{"formula": "gaseous WF2", "case": "name: tungsten difluoride", "xc": "binary-encounter-Bethe (BEB) theory on Hartree-Fock orbitals with an ωB97M-V threshold", "remark": "not checked against measurements; Hartree-Fock's electronic state may differ from DFT's; a ground state's spin is unsure", "electron-impact ionization rate coefficient (Maxwellian electrons, kT = 2 eV) [m³/s]": 2.5e-16, "electron-impact ionization rate coefficient (Maxwellian electrons, kT = 3 eV) [m³/s]": 1.6e-15, "electron-impact ionization rate coefficient (Maxwellian electrons, kT = 5 eV) [m³/s]": 9.1e-15, "electron-impact ionization rate coefficient (Maxwellian electrons, kT = 10 eV) [m³/s]": 4.3e-14}
{"formula": "reaction chd* → cyclo[CH2CHCHCHCHCH]* + H* on Si-terminated Mo3Si(110)", "case": "chd: 1,3-cyclohexadiene", "xc": "harmonic transition-state theory on r2SCAN+rVV10//rev-vdW-DF2", "remark": "the same calculation in rev-vdW-DF2 missed its lab check on barriers", "log10 of the forward rate constant in s⁻¹ (200 °C)": 6.4, "log10 of the forward rate constant in s⁻¹ (300 °C)": 7.5, "log10 of the forward rate constant in s⁻¹ (400 °C)": 8.4, "log10 of the backward rate constant in s⁻¹ (300 °C, per site at unit coverages)": 7.8, "log10 of the reaction probability per collision from the gas (300 °C)": 0.0}
{"formula": "clean AlN(10-10)", "case": "Si atom (in C4H12NSi; bonded to 2 C and N, and to N of the surface) of reacted SiMe2(NMe2)2 (split into C4H12NSi (on Al and N) and C2H6N (on Al)), coverage 1.08 per nm²", "xc": "r2SCAN+rVV10", "remark": "other products may be lower", "shortest bond length Si-C [Å]": 1.86, "longest bond length Si-C [Å]": 1.87, "bond length Si-N [Å]": 1.90, "bond length Si-N (to the surface) [Å]": 1.76, "height above the adsorbate-free surface's top heavy atom [Å]": 1.9}
{"formula": "F atom elimination from WF4(OH) upon gas-phase electron capture to leave the WF3(OH)⁻ anion", "xc": "r2SCAN-D4//ωB97X-D3(BJ)", "remark": "not checked against measurements", "thermochemical threshold energy at 0 K [eV]": 3.70}
{"formula": "amorphous InGaZnO4 of low density (5.24 g/cm³)", "case": "In atom (bonded to 5 O; to 6 O without the defect; 3.57 Å from the defect) at interstitial H (charge -1; as a hydroxyl; nearest metals Ga at 2.4 Å, Zn at 2.5 Å, Ga at 2.6 Å, Zn at 2.6 Å and Zn at 3.0 Å)", "xc": "DFT (r2SCAN)", "remark": "not checked against measurements; a learned potential made the glass; metals trap two of the electrons, and in HSE06 such forms are almost never as stable as charge +1; includes a lasting rearrangement of the glass; without the cell's charged background, about 0.2 eV higher per unit of positive charge; with the core hole its sign may differ", "initial-state In 1s binding-energy shift (relative to its element's mean in the defect-free film) [eV]": 0.21, "initial-state In 1s binding-energy shift (relative to the same atom without the defect) [eV]": 0.19}
{"formula": "gas-phase dissociative ionization e⁻ + SnMe3(NC4H8) → SnMe3 + NC4H8⁺ (rearranged) + 2 e⁻", "case": "ligand: pyrrolidino", "xc": "PBE0-D3(BJ)//ωB97X-D3(BJ)", "remark": "not checked against measurements", "thermochemical threshold energy at 0 K [eV]": 7.83}
{"formula": "amorphous In-Ga-Zn oxide (In:Ga:Zn = 10:1:1)", "case": "O atom (bonded to 3 In and 1 Zn; 3.24 Å from the defect) at an O vacancy holding one H (charge -1; as H on metal; the missing O was bonded to 4 In; nearest metals In at 2.2 Å, In at 2.4 Å, In at 2.5 Å, In at 2.6 Å and In at 2.6 Å)", "xc": "HSE06 on r2SCAN geometries", "remark": "such values missed their lab check; a learned potential made the glass; it may ionize in a larger cell; metals trap two of the electrons, and in HSE06 such forms are almost never as stable as charge +1; the sign means little, as η is near 1", "quadrupole coupling C_Q of ¹⁷O [MHz]": 2.32}
{"formula": "S substituting for Si at the coincidence interface of tetragonal MoSi2(110) with Ru(0001)", "case": "one solute atom per 1.24 nm², matched at 7:19 surface cells, rotated by 4.2°, Ru strained by 1.6% and 1.3%", "xc": "DFT (r2SCAN)", "remark": "not checked against measurements; an idealized interface, with no sites tried inside the Ru; the conductor would break within itself first", "free-surface segregation energy from a substitutional site in bulk MoSi2 (negative if bound) (solute on the Ru fracture surface) [eV]": -3.30}
{"formula": "S occupying Al sites at the coincidence-lattice interface of Al3Sc(111) against N-terminated TaN(0001) (WC structure)", "case": "one solute atom per 0.87 nm², matched at 1:4 surface cells, rotated by 0°, TaN strained by -1.6% and -1.6%", "xc": "DFT (r2SCAN)", "remark": "not checked against measurements; an idealized interface, with no sites tried inside the TaN; the fracture surfaces are metastable; the conductor would break within itself first", "free-surface segregation energy from a substitutional site in bulk Al3Sc (negative if bound) (solute on the TaN fracture surface) [eV]": -0.53}
{"formula": "pristine iridium (111) substrate", "case": "Hf atom (bonded to 4 I, and to 4 Ir of the surface) of intact adsorbed HfI4, coverage 0.98 per nm²", "xc": "RPBE ΔSCF on r2SCAN+rVV10 geometries", "remark": "not checked against measurements; partly dissociated, with a bond stretched by over 18%; at best metastable, as a reacted form is lower; less sure for a transition metal in a compound", "core-level Hf 4f7/2 binding-energy shift (relative to Hf bonded to 4 I in gaseous HfI4, after adding the adsorbate-free surface's work function) [eV]": -2.21}
{"formula": "H-decorated O vacancy near the interface of amorphous HfO2 on amorphous InGa3Zn2O8", "case": "0.2 Å into the amorphous HfO2 from interface 1", "xc": "HISS", "remark": "one site in one model; includes a wider rearrangement of the stack; a lower structure may be missing; the passivant doesn't stay bonded at the defect; its depth differs with its charge; not checked against measurements", "binding energy (positive if bound) relative to a free H atom (Fermi level at the VBM of amorphous InGa3Zn2O8) [eV]": 6.47, "binding energy (positive if bound) relative to a free H atom (Fermi level at mid-gap of amorphous InGa3Zn2O8) [eV]": 4.56, "binding energy (positive if bound) relative to a free H atom (Fermi level at the CBM of amorphous InGa3Zn2O8) [eV]": 2.66}
{"formula": "wurtzite InN", "sg": "P63mc", "case": "F on N's site, charge +2, no free-carrier scattering, 1e20 defects/cm³, averaged over directions", "xc": "HSE06 (partly with r2SCAN force constants) + T-matrix and Boltzmann transport", "remark": "the same calculation in r2SCAN missed its lab check on dopants that give free carriers", "lattice thermal conductivity at 300 K (with only the defect's mass change) [W/(m K)]": 132}
{"formula": "free-standing (111) slab of monoclinic (P21/c) HfO2 with 5 cation layers", "case": "with 4 × (O added as a peroxide) on each face per 49 Å² cell", "xc": "r2SCAN+rVV10", "remark": "not checked against measurements", "change from the bulk in the spacing between cation layers 1 and 2 (counted from the surface, mean of both faces) [%]": 1.0, "change from the bulk in the spacing between cation layers 2 and 3 (counted from the surface, mean of both faces) [%]": 0.4}
{"formula": "the reaction CH3CO* → CH2CO* + H* on Rh(111)", "xc": "rev-vdW-DF2", "C-H distance in the transition state (breaking bond) [Å]": 1.52, "magnitude of the transition state's imaginary frequency (rigid slab) [cm-1]": 873, "net Bader charge on the adsorbate in the transition state [e]": -0.37, "zero-point correction to the forward barrier [eV]": -0.16}
{"formula": "fragmentation of surface-bound Al(N(CH3)2)3I into Al(N(CH3)2)2I and N(CH3)2 adsorbates on the (111) face of Al3Sc with a mixed aluminum–scandium top layer", "xc": "RPBE//rev-vdW-DF2", "activation barrier from the adsorbed reactant [eV]": 0.67}
{"formula": "gas-phase dissociative electron attachment e⁻ + GaEt → Ga + C2H5⁻", "xc": "ωB97M-V//ωB97X-D3(BJ)", "remark": "not checked against measurements", "thermochemical threshold energy at 0 K [eV]": 2.64}